Within r²SCAN+rVV10, BaIrGa3 in I4mm is found to have an average surface energy of the equilibrium crystal shape of 1.028 J m⁻², a proportion of the equilibrium particle surface occupied by the dominant facet type of 39 %, an equilibrium crystal shape (ECS) flatness of 1.04, a degree of elongation of the equilibrium particle shape of 1, an ECS sphericity of 0.96 and a 5 nm particle formation energy of -0.334 eV/atom.

ZrNbC2 in R-3m was studied in PBEsol, where its average surface energy of the equilibrium crystal shape equals 1.70 J m⁻², its proportion of the equilibrium particle surface occupied by the dominant facet type equals 100 %, its equilibrium crystal shape (ECS) flatness equals 1, its degree of elongation of the equilibrium particle shape equals 1, its ECS sphericity equals 0.81 and its 5 nm particle formation energy equals -0.611 eV/atom.

Within r2SCAN, MgGa2SiN4 in Pmn21 is found to have an average surface energy of the equilibrium crystal shape of 2.08 J m⁻², a proportion of the equilibrium particle surface occupied by the dominant facet type of 40 %, an equilibrium crystal shape (ECS) flatness of 1.011 and a 5 nm particle formation energy of -0.808 eV/atom.

ZnMoO4 in C2/m was studied in r²SCAN+U, where its average surface energy of the equilibrium crystal shape equals 0.30 J m⁻², its proportion of the equilibrium particle surface occupied by the dominant facet type equals 75 %, its equilibrium crystal shape (ECS) flatness equals 1.05, its degree of elongation of the equilibrium particle shape equals 1.77, its ECS sphericity equals 0.806 and its 5 nm particle formation energy equals -1.840 eV/atom.

Hf3BN2 in Cmcm was studied in r2SCAN, where its average surface energy of the equilibrium crystal shape equals 1.76 J m⁻², its proportion of the equilibrium particle surface occupied by the dominant facet type equals 58.1 %, its equilibrium crystal shape (ECS) flatness equals 1.31, its degree of elongation of the equilibrium particle shape equals 1.02 and its 5 nm particle formation energy equals -1.340 eV/atom.

Within r2SCAN, NaBa2InO4 in P4/mmm (remark: with most of the surface rearranged) is found to have an average surface energy of the equilibrium crystal shape of 0.59 J m⁻², an equilibrium crystal shape (ECS) flatness of 1, a degree of elongation of the equilibrium particle shape of 1.13, an ECS sphericity of 0.942 and a 5 nm particle formation energy of -2.052 eV/atom.

Within r2SCAN, Y2CuSb4 in P-4m2 (remark: with most of the surface rearranged) is found to have an average surface energy of the equilibrium crystal shape of 0.77 J m⁻², a proportion of the equilibrium particle surface occupied by the dominant facet type of 29 %, an equilibrium crystal shape (ECS) flatness of 1.085, a degree of elongation of the equilibrium particle shape of 1, an ECS sphericity of 0.96 and a 5 nm particle formation energy of -0.638 eV/atom.

Within PBEsol, Zr2Fe in I4/mcm (remark: with most of the surface rearranged) is found to have an average surface energy of the equilibrium crystal shape of 1.97 J m⁻², a proportion of the equilibrium particle surface occupied by the dominant facet type of 45.7 %, an equilibrium crystal shape (ECS) flatness of 1, a degree of elongation of the equilibrium particle shape of 1.13, an ECS sphericity of 0.97 and a 5 nm particle formation energy of 0.108 eV/atom.

B1 ZrN was studied in r²SCAN+rVV10, where its average surface energy of the equilibrium crystal shape equals 1.97 J m⁻², its proportion of the equilibrium particle surface occupied by the dominant facet type equals 83 %, its equilibrium crystal shape (ECS) flatness equals 1, its degree of elongation of the equilibrium particle shape equals 1, its ECS sphericity equals 0.85 and its 5 nm particle formation energy equals -1.811 eV/atom.

Within r²SCAN+rVV10, La2NiS in R-3m is found to have an average surface energy of the equilibrium crystal shape of 0.883 J m⁻², a proportion of the equilibrium particle surface occupied by the dominant facet type of 69 %, an equilibrium crystal shape (ECS) flatness of 1, a degree of elongation of the equilibrium particle shape of 1.06, an ECS sphericity of 0.89 and a 5 nm particle formation energy of -1.028 eV/atom.

C40 TaGe2 was studied in PBEsol, where its average surface energy of the equilibrium crystal shape equals 1.68 J m⁻², its proportion of the equilibrium particle surface occupied by the dominant facet type equals 43.7 %, its equilibrium crystal shape (ECS) flatness equals 1, its degree of elongation of the equilibrium particle shape equals 1.12, its ECS sphericity equals 0.96 and its 5 nm particle formation energy equals -0.115 eV/atom.

Within r²SCAN+rVV10, BaLa3Te4 in R-3m is found to have an average surface energy of the equilibrium crystal shape of 0.53 J m⁻², a proportion of the equilibrium particle surface occupied by the dominant facet type of 100 %, an equilibrium crystal shape (ECS) flatness of 1, a degree of elongation of the equilibrium particle shape of 1.01, an ECS sphericity of 0.81 and a 5 nm particle formation energy of -1.721 eV/atom.